Crystal & Space group & Theory & Volume [Å^3/atom] \\
\hline
V2WCr3 & Cmmm & PBEsol & 12.5 \\
VCsN$_2$ & Fd$\bar{3}$m & PBEsol & 17.7 \\
CsRbAuCl & R3m & r²SCAN+D3(BJ) & 40.9 \\
Pb3GeSe4 & C2/m & rVV10 & 31.0 \\